At the SevenNet-l3i5 (machine-learned potential) level, Ti3Ru5 (Im-3m) shows a Hill-averaged shear modulus G_H of 67.84 GPa, an E_Hill of 186.7 GPa, a c11 of 336.1 GPa, a c12 of 207.4 GPa, a c44 of 70.26 GPa and a VRH Poisson's ratio of 0.376.